DFT results

We ran ωB97M-V//r2SCAN+rVV10 with a CCSD(T) cluster correction on the reaction SiH2Cl* + H* → SiH2* + HCl(g) (elimination from an adsorbed fragment; the group's Cl leaves with the other site's H, and its Si atom bonds to that site) at neighbouring atoms of two dimers in one row (Ge-SiH2Cl and Ge-H) on otherwise H-saturated Si(001)(2×1) (2.36 nm² supercell) (remark: not checked against measurements) and found that its Ea (relative to the path's starting point) is 3.07 eV and its backward barrier from the adsorbed products is 1.33 eV.
We ran rev-vdW-DF2//r2SCAN+rVV10 on the reaction CH3O3S* + H2 → MeSO3H + H* at a full inhibitor layer of methanesulfonic acid (bound by MeSO3H + OH* → CH3SO3* + H2O; 0.7 per nm²) on methylated amorphous SiO2 (a model of SiOCH), with 2.8 Si-CH3 and 1.4 OH per nm² (1.45 nm² cell) (remark: r2SCAN+rVV10 missed its lab check on layers' densities and losses; one patch of a glass that a learned potential made; the slab may have a lower form) and found that its barrier height measured from the adsorbed state is 1.70 eV, its apparent barrier (transition state vs. separated reactants) is 1.60 eV, its ΔE_rxn (separated reactants → adsorbed products) is 0.72 eV, its energy of the separated products relative to the separated reactants is 1.17 eV and its energy of desorption of the volatile product is 0.46 eV.
We ran HSE06-D3(BJ)//r2SCAN+rVV10 on the reaction AsH3(g) → AsH2* + H* (dissociative adsorption) at the two atoms of one dimer (bare Si and bare Si) on bare Si(001)-2×1 in a supercell containing four dimers (1.18 nm² supercell) (remark: r2SCAN+rVV10 missed its lab check on barriers) and found that its ΔE‡ (from the adsorbed state) is 0.65 eV, its apparent activation energy (TS relative to the separated reactants) is -0.54 eV and its backward reaction barrier is 2.06 eV.
We ran r2SCAN+rVV10 on the reaction Ru(tmm)(CO)3 → C7H5O3Ru* + H* (by C-H scission, with the H going to the surface's N; Ru(tmm)(CO)3 = tricarbonyl(trimethylenemethane)ruthenium) on pristine (100) surface of TiN (surface cell area 1.16 nm²) (remark: this method missed its lab check on barriers) and found that its barrier height measured from the adsorbed state is 1.92 eV and its apparent barrier (transition state vs. separated reactants) is 0.39 eV.
We ran rev-vdW-DF2//r2SCAN+rVV10 on the reaction H* + H* → H2(g) (recombinative desorption) at the two atoms of one dimer (Ge-H and Ge-H) on otherwise clean Ge(001)-2×1, strained by −1.5% in its plane (2.48 nm² cell) (remark: r2SCAN+rVV10 missed its lab check on barriers; a higher saddle may lie on the way; other bonds change too; the surface rearranged as it relaxed) and found that its forward reaction barrier, Ea,fwd is 1.70 eV and its backward barrier from the adsorbed products is 0.96 eV.
We ran ωB97M-V//r2SCAN+rVV10 on the etch step *Hf + *NH2 + HF(g) + NH3(g) → *Hf-F + NH3(g) + NH3(g) (HF turning NH2 into NH3, with NH3 as the proton's relay) on aminated m-HfO2(001) (3.8 bridging NH2/nm², 3.8 bridging OH/nm²) (1.06 nm² supercell) (remark: not checked against measurements; a lower path may exist; the surface is metastable, as it has a lower form) and found that its barrier height measured from the adsorbed state is 0.12 eV, its energy of the transition state relative to the isolated reactants is -1.16 eV and its backward barrier from the adsorbed product state is 0.76 eV.
When the ligand transfer F* + SiHCl(CH3)2 → Cl* + SiHF(CH3)2, which hands Cl to a top Al atom (originally bonded to 3 O and 3 F) on fluorinated alpha-Al2O3(0001), 15.3 F/nm² (1.37 nm² supercell) is calculated with ωB97M-V//r2SCAN+rVV10 (remark: r2SCAN+rVV10 missed its lab check on barriers; a surface atom is also pulled from its site), the barrier height measured from the adsorbed state is 2.71 eV, the energy of the transition state relative to the isolated reactants is 2.40 eV, the backward barrier from the adsorbed product state is 0.97 eV and the overall activation barrier including product desorption (maximum energy increase from any state to a subsequent one) is 2.71 eV.
We ran rev-vdW-DF2//r2SCAN+rVV10 on the reaction O-H* + SiMe3(NMe2) → O-SiMe3* + HNMe2 (SiMe3(NMe2) = (dimethylamino)trimethylsilane) on a-TiO2 with an OH site density of 4.1 sites/nm² (surface cell area 1.46 nm²) (remark: r2SCAN+rVV10 missed its lab check on barriers; one patch of a glass that a learned potential made) and found that its barrier height measured from the adsorbed state is 0.26 eV and its apparent barrier (transition state vs. separated reactants) is -0.74 eV.
When the reaction GaCl3(g) → GaCl2* + Cl* (dissociative adsorption; GaCl2 goes to the Ga atom and Cl to the N atom) at two bonded surface atoms (bare Ga and bare N) on clean GaN(11-20) (1.14 nm² cell) is calculated with r2SCAN+rVV10 (remark: this method missed its lab check on barriers; a lower path may exist; its electronic state is in doubt), the ΔE‡ (from the adsorbed state) is 3.41 eV and the apparent activation energy (TS relative to the separated reactants) is 0.19 eV.
When the etch step *AuBr + *Br → AuBr2(g) (the Au is an adatom, and takes Br from the terrace) on Au(111) with 0.9 Br per nm² on its terrace (1.16 nm² cell) is calculated with rev-vdW-DF2//r2SCAN+rVV10 (remark: not checked against measurements; a higher saddle may lie on the way), the ΔE‡ is 0.03 eV and the backward barrier from the adsorbed product state is 0.39 eV.
We ran rev-vdW-DF2//r2SCAN+rVV10 on the etch step *MoF + *F → MoF2(g) (the Mo is an adatom, and takes F from the terrace) on Mo(110) with a terrace F coverage of 0.9 nm⁻² (1.12 nm² supercell) (remark: not checked against measurements; a higher saddle may lie on the way) and found that its ΔE‡ is 0.62 eV and its backward barrier from the adsorbed product state is 0.24 eV.
When the reaction NH2* + PhCOOH → C7H5O2* + NH3 (PhCOOH = benzoic acid) on amorphous Si3N4 film surface with NH2 and NH site densities of 4.3 and 4.3 nm⁻², respectively (surface cell area 1.16 nm²) is calculated with ωB97M-V//r2SCAN+rVV10 (remark: r2SCAN+rVV10 missed its lab check on barriers; its edge-sharing tetrahedra may be unusually reactive; one patch of a glass that a learned potential made; the slab has a lower form), the barrier height measured from the adsorbed state is 0.82 eV and the apparent barrier (transition state vs. separated reactants) is -0.31 eV.